Within hybrid DFT (HSE06), MnP-type nickel monosilicide in Pnma (+1% biaxial strain in the (100) plane) is found to have a lowest optical phonon frequency at Γ (imaginary shown as negative) of 155.4 cm^-1.